First-principles data

Calculations on YHfTaO6 (#33) with HSE yield an optical permittivity ε_opt of 4.17, a minimum optical phonon frequency at q = 0 of 55 cm⁻¹ and a highest optical phonon frequency for q → 0 including the nonanalytic term of 849 cm⁻¹.
Calculations on RePt2 (#71) with r²SCAN yield a shear modulus μ of 158 GPa and a Young's modulus E of 409 GPa.